First-principles data

Q: What does r²SCAN give for a (21-30) slab of Y2CS [P6_3/mmc, no. 194]?
A: The surface energy per unit area is 1.38 J/m².

Task: estimate the r²SCAN+U result for a (013) slab of MgNiMnF6 (magnesium nickel manganese fluoride) [Pmn2_1, no. 31].
Answer: surface energy per unit area 0.70 J/m²

Q: What does r²SCAN give for the (11-20) surface of NaNbO3 [R3c]?
A: The surface energy per unit area is 1.12 J/m².

Task: estimate the r²SCAN result for the (100) surface of Zn5Ga12O2N14 [Pm] (remark: may be polar).
Answer: surface energy per unit area 1.63 J/m²

Task: estimate the r²SCAN result for the (0001) surface of ScAs [P63/mmc].
Answer: surface energy per unit area 0.71 J/m²

Q: What does r²SCAN give for a (001) slab of Sr2CaTi3Pd6Sb6 [Fdd2, no. 43] (remark: may be polar)?
A: The surface energy per unit area is 1.00 J/m².

Q: What does r²SCAN+rVV10 give for a (10-11) slab of silver antimony sulfide [R-3, no. 148]?
A: The surface energy per unit area is 0.35 J/m².

Task: estimate the r²SCAN result for a (11-21) slab of LuHf3Be4Ge3Si [P-6m2, no. 187].
Answer: surface energy per unit area 1.92 J/m²

Q: What does r²SCAN give for a (102) slab of CuHg2AlTe4 (copper mercury aluminum telluride) [I-42m, no. 121]?
A: The surface energy per unit area is 0.27 J/m².

Task: estimate the r²SCAN+rVV10 result for a (101) slab of CuPt3O4 (copper platinum oxide) [Cmmm, no. 65].
Answer: surface energy per unit area 1.69 J/m²

Q: What does r²SCAN give for a (021) slab of AgZn4Pd2AuO8 [Pmmm, no. 47]?
A: The surface energy per unit area is 1.01 J/m².

Task: estimate the r²SCAN result for a (10-10) slab of calcium orthostannate [P-62m, no. 189].
Answer: surface energy per unit area 1.01 J/m²

Task: estimate the r²SCAN result for a (321) slab of Y4Si3 (yttrium silicide) [I-43d, no. 220].
Answer: surface energy per unit area 1.33 J/m²

Q: What does r²SCAN+U give for a (10-1) slab of Cu3Ta7O19 (copper tantalum oxide) [P-1, no. 2] (remark: perhaps lowered by a distortion)?
A: The surface energy per unit area is 1.31 J/m².

Q: What does r²SCAN+rVV10 give for a (105) slab of Ta2W3Si10 (tantalum tungsten silicide) [I4/mmm, no. 139]?
A: The surface energy per unit area is 2.53 J/m².

Task: estimate the r²SCAN result for the (0001) surface of LiMg3SnB4H [P3m1] (another cut) (remark: perhaps lowered by a distortion).
Answer: surface energy per unit area 0.56 J/m²

Task: estimate the r²SCAN result for the (10-13) surface of MnN [P63mc].
Answer: surface energy per unit area 1.62 J/m²

Q: What does r²SCAN give for the (021) surface of SnGe2O6 [Pbcn]?
A: The surface energy per unit area is 1.36 J/m².

Q: What does r²SCAN+rVV10 give for a (30-31) slab of KTaSe3 (potassium tantalum selenide) [P6_3/mmc, no. 194]?
A: The surface energy per unit area is 0.27 J/m².

Q: What does r²SCAN give for a (101) slab of NaAlSi8(CN2)6N8 [P2, no. 3] (remark: may be polar)?
A: The surface energy per unit area is 1.37 J/m².

Task: estimate the r²SCAN result for a (0001) slab of NiCuSi (nickel copper silicide) [P6_3/mmc, no. 194] (non-spin-polarized).
Answer: surface energy per unit area 1.24 J/m²

Q: What does r²SCAN give for the (10-11) surface of HfNb3O6 [R-3]?
A: The surface energy per unit area is 1.04 J/m².

Q: What does r²SCAN give for a (100) slab of CdZnGe2AsP3 [P1, no. 1]?
A: The surface energy per unit area is 0.81 J/m².

Q: What does r²SCAN give for a (10-1) slab of HfNb2O7 (hafnium niobium oxide) [C2/c, no. 15]?
A: The surface energy per unit area is 0.96 J/m².